Calculated properties

Within DFT (r2SCAN), SrMg6Ag2 (P4/mmm) is found to have a spectral reflectance R(λ) at 450 nm of 85 %, a spectral reflectance R(λ) at 550 nm of 81 %, a spectral reflectance R(λ) at 633 nm of 80 % and a spectral reflectance R(λ) at 650 nm of 80 %.

Within DFT (r2SCAN), ordered Hf₀.₅Ti₀.₅NiCuGa (P4̄m2, #115) is found to have a spectral reflectance R(λ) at 450 nm of 46 %, a spectral reflectance R(λ) at 550 nm of 42 %, a spectral reflectance R(λ) at 633 nm of 42 % and a spectral reflectance R(λ) at 650 nm of 43 %.